First-principles data

With r2SCAN+D4, we obtain for LaAl (Cmcm) a V/N of 26 Å^3/atom.